{"formula": "CaPdGa4", "sg": "Cmcm", "xc": "DFT-r2SCAN", "elastic stiffness constant C11 [GPa]": 123, "elastic stiffness constant C12 [GPa]": 40.5, "elastic stiffness constant C13 [GPa]": 63.6, "elastic stiffness constant C22 [GPa]": 156, "elastic stiffness constant C23 [GPa]": 43.8, "elastic stiffness constant C33 [GPa]": 101}
{"formula": "RbCuS", "sg": "Pnma", "xc": "r²SCAN+rVV10", "average Bader volume per Rb atom [Å^3]": 30.8, "average Bader volume per Cu atom [Å^3]": 24.7, "average Bader volume per S atom [Å^3]": 35.3}
{"formula": "SrCu2Si", "sg": "R-3m", "xc": "DFT-r2SCAN", "occupation n_3d per Cu atom": 9.8, "band center ε_3d − EF of occupied Cu states [eV]": -3.74, "occupation n_3p per Si atom": 3.9, "band center ε_3p − EF of occupied Si states [eV]": -3.32}
{"formula": "Hf2NbCu", "sg": "P4/mmm", "xc": "DFT-r2SCAN", "average Bader volume per Hf atom [Å^3]": 16.8, "average Bader volume per Nb atom [Å^3]": 20.9, "average Bader volume per Cu atom [Å^3]": 18.9}
{"formula": "K3NpSn2S6", "sg": "C2/m", "case": "119Sn Mössbauer effect", "xc": "r²SCAN+rVV10", "Sn isomer shift δ (vs. CaSnO3 or SnO2) [mm/s]": 3.40, "QS(Sn) [mm/s]": 0.01, "principal component of the electric field gradient at the tin site [×10²¹ V/m²]": -0.128, "quadrupole asymmetry parameter for tin": 0.78}
{"formula": "TiMn5Al4", "sg": "P4/mmm", "xc": "DFT-r2SCAN", "mean Bader effective charge QB of Ti [e]": 1.07, "mean Bader effective charge QB of Mn [e]": -0.62, "mean Bader effective charge QB of Al [e]": 0.51}
{"formula": "K5(CN2)3", "sg": "Im-3m", "xc": "DFT-HSE06", "calculated energy gap for one spin direction [eV]": 4.88}
{"formula": "Mg30NiTiO32", "sg": "P4/mmm", "xc": "r²SCAN+U", "occupation n_3d per Ni atom": 8.9, "centroid of the occupied Ni 3d PDOS (E_VBM = 0) [eV]": -2.01, "occupation n_3d per Ti atom": 2.2, "centroid of the occupied Ti 3d PDOS (E_VBM = 0) [eV]": -4.70, "occupation n_2p per O atom": 5.5, "centroid of the occupied O 2p PDOS (E_VBM = 0) [eV]": -6.00}
{"formula": "Y4Ag3Al", "sg": "Pmm2", "xc": "DFT-r2SCAN", "μ0M [T]": 0.031, "spin polarisation P(EF) [%]": 0.0}
{"formula": "Co4Al3Ge", "sg": "Pmmm", "xc": "DFT-r2SCAN", "modulus of elasticity in shear [GPa]": 114, "Young's modulus E [GPa]": 284, "Poisson's coefficient ν": 0.25, "volumetric mass density [g/cm^3]": 7.02, "bulk modulus [GPa]": 186, "A^U": 0.25}
{"formula": "Sc5ZrAu6", "sg": "Immm", "xc": "DFT-r2SCAN", "minimum scandium–gold bond distance d_min [Å]": 2.82, "minimum zirconium–gold bond distance d_min [Å]": 3.04}
{"formula": "Nb4Ru4Ir", "sg": "I4/mmm", "xc": "DFT-r2SCAN", "occupation n_4d per Nb atom": 4.1, "band center ε_4d − EF of occupied Nb states [eV]": -2.48, "occupation n_4d per Ru atom": 7.2, "band center ε_4d − EF of occupied Ru states [eV]": -2.58, "occupation n_5d per Ir atom": 7.8, "band center ε_5d − EF of occupied Ir states [eV]": -3.58}
{"formula": "CaCu3Co4O12", "sg": "Im-3", "xc": "r²SCAN+U", "average Bader volume per Ca atom [Å^3]": 10.2, "average Bader volume per Cu atom [Å^3]": 8.2, "average Bader volume per Co atom [Å^3]": 6.9, "average Bader volume per O atom [Å^3]": 9.6}
{"formula": "GaVF6", "sg": "R-3", "xc": "r²SCAN+U", "μ0M [T]": 0.24}
{"formula": "C4H10O3S", "sg": "P21/c", "xc": "r²SCAN+rVV10", "occupation n_2p per C atom": 2.9, "centroid of the occupied C 2p PDOS (E_VBM = 0) [eV]": -5.10, "occupation n_1s per H atom": 0.6, "centroid of the occupied H 1s PDOS (E_VBM = 0) [eV]": -5.43, "occupation n_2p per O atom": 4.8, "centroid of the occupied O 2p PDOS (E_VBM = 0) [eV]": -3.21}
{"formula": "CuAlSnSe4", "sg": "I-4", "xc": "r²SCAN+rVV10", "hole effective mass in the ab plane [m_0]": 1.1, "effective hole mass along the crystallographic c axis [m_0]": 0.92}